DFT results

| Crystal | Case | Functional | Remark | Hirshfeld charge at the Cu center of the product [e] |
|---|---|---|---|---|
| the gas-phase oxidative addition Cu(hfac) + HI → CuH(hfac)I | hfac: hexafluoroacetylacetonate | ωB97X-D3(BJ) | a species has a lower, rearranged form; a species is a high-lying triplet, not what would really form | 0.48 |